DFT results

| Compound | System | Theory | E$_{vac}$ − E$_{CBM}$ [eV] |
|---|---|---|---|
| S$_{2}$Sb$_{2}$Te | 2D sheet, two layers, parallel, S over Sb | HSE12s | 4.77 |